Calculated properties

FeB-type YNi / GGA-PBEsol / electronic density of states near the Fermi level (within about 0.4 eV) 0.735 states/eV per atom
trigonal Al1 Be2 Ni3 [P-3m1] / GGA-PBE / electronic density of states near the Fermi level (within about 0.4 eV) 0.499 states/eV per atom / G_H 49.05 GPa / E_Hill 134.2 GPa / maximum zone-centre vibrational frequency of the computational cell 425.3 cm-1 / ħω_p (directional average) 6.523 eV / free-carrier plasma energy in the ab plane 6.440 eV